First-principles data

| Crystal | Case | Method | Remark | Result |
|---|---|---|---|---|
| amorphous Ga-Zn oxide (Ga:Zn = 2:1) | Zn atom (neighbours O at 1.86, 1.88 and 1.91 Å; nearest metal Ga at 3.10 Å; 2.3 Å from the defect) at an O vacancy (charge +1; the missing O was bonded to 2 Ga and 1 Zn; nearest metals Ga at 1.7 Å, Zn at 2.3 Å, Ga at 3.1 Å, Ga at 3.3 Å and Ga at 3.4 Å) | DFT-r2SCAN | a learned potential made the glass; it may ionize in a larger cell; this form is never the stable one in HSE06 | atomic s spin population ρ_s in the PAW sphere 0.003 electrons; on-site p spin magnetisation within the PAW radius 0.004 electrons; net spin of d character in the atom's projector augmented-wave sphere 0.006 electrons |
| amorphous indium gallium zinc oxide with an atomic ratio of In:Ga:Zn = 3:1:1 | H atom (neighbours Zn at 1.73 Å (which has 3 O), In at 1.98 Å (5 O); nearest O at 2.72 and 2.83 Å) at an O vacancy holding one H (charge 0; as H on metal; the missing O was bonded to 2 In and 2 Zn; nearest metals Zn at 1.9 Å, In at 2.3 Å, In at 2.3 Å, Zn at 2.5 Å and Zn at 3.1 Å) | DFT-r2SCAN | a learned potential made the glass; it may ionize in a larger cell; this form is never the stable one in HSE06 | atomic s spin population ρ_s in the PAW sphere 0.021 electrons |
| amorphous indium gallium zinc oxide with an atomic ratio of In:Ga:Zn = 2:1:1 | H atom (neighbours In at 1.78 Å (which has 3 O), In at 2.12 Å (5 O); nearest O at 2.61 and 2.70 Å) at an O vacancy with one H 2.3 Å away (charge 0; as H on metal; the missing O was bonded to 4 In; the metals nearest to the vacant site are In at 1.9 Å, In at 2.3 Å, In at 2.6 Å, In at 2.8 Å and In at 3.5 Å) | HSE06 on r2SCAN geometries | a learned potential made the glass; this form is never the stable one in HSE06 | atomic s spin population ρ_s in the PAW sphere 0.009 electrons |
| amorphous In-Ga-Zn oxide (In:Ga:Zn = 3:2:1) | Ga atom (neighbours O at 1.82, 1.86 and 2.00 Å; nearest metal Zn at 2.55 Å; 1.9 Å from the defect) with the most spin in its sphere at an O vacancy holding one H (charge 0; as H on metal; the missing O was bonded to 1 In, 1 Ga and 2 Zn; nearest metals Zn at 1.9 Å, Ga at 1.9 Å, Zn at 2.4 Å, In at 2.4 Å and Ga at 2.6 Å) | DFT-r2SCAN | a learned potential made the glass; this form is never the stable one in HSE06 | atomic s spin population ρ_s in the PAW sphere 0.097 electrons; on-site p spin magnetisation within the PAW radius 0.119 electrons; net spin of d character in the atom's projector augmented-wave sphere 0.009 electrons |
| amorphous-phase InGaZnO4 | Ga atom (neighbours O at 1.88, 1.92, 1.98, 2.03 and 2.04 Å; nearest metal Zn at 3.06 Å; 5.62 Å from the defect) at an O vacancy with one H 2.5 Å away (charge 0; as H on metal; the missing O was bonded to 2 In and 2 Zn; the metals nearest to the vacant site are In at 2.3 Å, Zn at 2.4 Å, Zn at 2.4 Å, In at 2.8 Å and Zn at 2.9 Å) | LAK on r2SCAN geometries | a learned potential made the glass; it may ionize in a larger cell; this form is never the stable one in HSE06 | atomic s spin population ρ_s in the PAW sphere 0.008 electrons; on-site p spin magnetisation within the PAW radius 0.004 electrons; net spin of d character in the atom's projector augmented-wave sphere 0.001 electrons |
| amorphous In-Zn mixed oxide with a molar In-to-Zn ratio of 1:1 | O atom (neighbours Zn at 1.99 Å (which has 4 O), Zn at 2.01 Å (4 O), In at 2.01 Å (3 O); 3.89 Å from the defect) at an O vacancy holding one H (charge 0; as H on metal; the missing O was bonded to 1 In and 2 Zn; nearest metals Zn at 1.6 Å, In at 2.1 Å, Zn at 2.3 Å, In at 2.9 Å and Zn at 3.4 Å) | LAK on r2SCAN geometries | a learned potential made the glass; this form is never the stable one in HSE06 | atomic s spin population ρ_s in the PAW sphere 0.003 electrons; on-site p spin magnetisation within the PAW radius 0.064 electrons |
| amorphous Ga-Zn oxide (Ga:Zn = 5:1) | O atom (neighbours Ga at 1.88 Å (which has 3 O), Ga at 1.91 Å (4 O), Ga at 2.04 Å (4 O); 2.8 Å from the defect) at an O vacancy holding one H (charge 0; as H on metal; the missing O was bonded to 2 Ga and 1 Zn; nearest metals Ga at 1.8 Å, Zn at 2.0 Å, Ga at 2.2 Å, Ga at 2.6 Å and Ga at 2.8 Å) | HSE06 on r2SCAN geometries | a learned potential made the glass; it may ionize in a larger cell; this form is never the stable one in HSE06 | atomic s spin population ρ_s in the PAW sphere 0.015 electrons; on-site p spin magnetisation within the PAW radius 0.065 electrons |
| amorphous indium gallium zinc oxide with an atomic ratio of In:Ga:Zn = 1:4:1 | O atom (neighbours Ga at 1.85 Å (which has 4 O), Zn at 2.01 Å (4 O), Zn at 2.07 Å (5 O); 3.06 Å from the defect) at an O vacancy holding one H (charge 0; as H on metal; the missing O was bonded to 1 In, 1 Ga and 1 Zn; nearest metals Zn at 2.3 Å, Ga at 2.4 Å, In at 2.6 Å, Ga at 2.9 Å and Zn at 3.1 Å) | LAK on r2SCAN geometries | a learned potential made the glass; this form is never the stable one in HSE06 | atomic s spin population ρ_s in the PAW sphere 0.011 electrons; on-site p spin magnetisation within the PAW radius 0.102 electrons |
| amorphous-phase Ga2O3 | O atom (neighbours Ga at 1.78 Å (which has 3 O), Ga at 1.92 Å (5 O), Ga at 1.94 Å (5 O); 3.02 Å from the defect) at an O vacancy with one H 2.1 Å away (charge 0; as H on metal; the missing O was bonded to 3 Ga; the metals nearest to the vacant site are Ga at 1.1 Å, Ga at 1.8 Å, Ga at 3.0 Å, Ga at 3.5 Å and Ga at 3.7 Å) | DFT-r2SCAN | a learned potential made the glass; this form is never the stable one in HSE06 | atomic s spin population ρ_s in the PAW sphere 0.005 electrons; on-site p spin magnetisation within the PAW radius 0.070 electrons |
| amorphous In-Ga oxide (In:Ga = 1:2) | H atom (neighbours In at 1.87 Å (which has 5 O), In at 1.96 Å (6 O); nearest O at 2.39 and 2.44 Å) at an O vacancy with one H 2.5 Å away (charge 0; as H on metal; the missing O was bonded to 1 In and 3 Ga; the metals nearest to the vacant site are Ga at 1.8 Å, Ga at 2.0 Å, Ga at 2.3 Å, In at 2.6 Å and Ga at 3.2 Å) | LAK on r2SCAN geometries | a learned potential made the glass; this form is never the stable one in HSE06 | atomic s spin population ρ_s in the PAW sphere 0.012 electrons |
| amorphous Ga-Zn oxide (Ga:Zn = 1:1) | Ga atom (neighbours O at 1.86, 1.88 and 1.92 Å; nearest metal Zn at 2.77 Å; 1.89 Å from the defect) with the most spin in its sphere at an O vacancy holding one H (charge 0; as H on metal; the missing O was bonded to 1 Ga and 2 Zn; nearest metals Zn at 1.6 Å, Ga at 1.9 Å, Zn at 1.9 Å, Ga at 3.3 Å and Ga at 3.4 Å) | DFT-r2SCAN | a learned potential made the glass; this form is never the stable one in HSE06 | atomic s spin population ρ_s in the PAW sphere 0.156 electrons; on-site p spin magnetisation within the PAW radius 0.112 electrons; net spin of d character in the atom's projector augmented-wave sphere 0.004 electrons |
| amorphous In-Ga mixed oxide with a molar In-to-Ga ratio of 1:5 | Ga atom (neighbours O at 1.86, 1.90, 1.91 and 1.97 Å; nearest metal Ga at 2.79 Å; 1.82 Å from the defect) at an O vacancy with one H 3.0 Å away (charge 0; as H on metal; the missing O was bonded to 3 Ga; the metals nearest to the vacant site are Ga at 1.6 Å, Ga at 1.8 Å, Ga at 2.2 Å, Ga at 3.5 Å and Ga at 3.5 Å) | HSE06 on r2SCAN geometries | a learned potential made the glass; this form is never the stable one in HSE06 | atomic s spin population ρ_s in the PAW sphere 0.021 electrons; on-site p spin magnetisation within the PAW radius 0.029 electrons; net spin of d character in the atom's projector augmented-wave sphere 0.016 electrons |